Computed values

Q: What does HSE06 with spin-orbit coupling give for LaBe2B2O6F (Pmn21)?
A: The excess of the least direct gap over the band gap by HSE06 with spin-orbit coupling is 0.33 eV and the narrowing of HSE06's band gap by spin-orbit coupling is -0.01 eV.

Q: What does HSE06 with spin-orbit coupling give for SnGeTe2 (Fd-3m)?
A: The excess of the least direct gap over the band gap by HSE06 with spin-orbit coupling is 0.00 eV and the narrowing of HSE06's band gap by spin-orbit coupling is 0.24 eV.

Q: What does HSE06 with spin-orbit coupling give for cristobalite-like GeSe2 (I-42d)?
A: The excess of the least direct gap over the band gap by HSE06 with spin-orbit coupling is 0.33 eV and the narrowing of HSE06's band gap by spin-orbit coupling is 0.08 eV.

Task: estimate the HSE06 with spin-orbit coupling result for InTeSe (P2_1/c, No. 14).
Answer: excess of the least direct gap over the band gap by HSE06 with spin-orbit coupling 0.12 eV and narrowing of HSE06's band gap by spin-orbit coupling 0.02 eV